Formula  Symmetry  System  Theory  Remark  Formation energy [eV]
GaAlN2  P3m1  Va_N^{0} defect (next to 1 Al and 3 Ga), 32-atom supercell, elemental reference states  PET-OMat-S+D3(BJ) (machine-learned potential)  -  3.40
Pt8Ge3Si5  Cm  Ge_Pt^{0} defect (site 5 of 6), 32-atom supercell, elemental reference states  SCAN  doubtful: it includes the strain energy of another functional's geometry  3.23
cubic WO3  -  Va_O^{0} defect, W-rich limit, 32-atom supercell  DFT (PBE)  doubtful: it includes the strain energy of another functional's geometry  0.37
α-GeTe  R3m  Va_Te^{0} defect, Te-rich limit, 32-atom supercell  DFT (PBEsol)  -  2.16